{"compound": "bare Cu(111) versus methylated amorphous SiO2 (a model of SiOCH), with 2.8 Si-CH3 and 1.4 OH per nm²", "system": "initial uptake of dicarbonyl(cyclopentadienyl)(ethyl)ruthenium with no inhibitor, P_prec = 10 Pa", "method": "transition-state theory on r2SCAN+rVV10 (no better than guessing on published processes)", "remark": "this method missed its lab check on sticking probabilities; first steps on ideal surfaces, not a film's selectivity; one patch of a glass that a learned potential made; the limits are for a further step that takes 1 s or no time; the slab may have a lower form; this approach missed its lab check on selectivity; uptake on Cu(111) may be too low", "lower limit of log_10[R_uptake(Cu(111))/R_uptake(SiOCH)] at 250 °C": 6.8, "lower limit of log_10[R_uptake(Cu(111))/R_uptake(SiOCH)] at 350 °C": 5.2}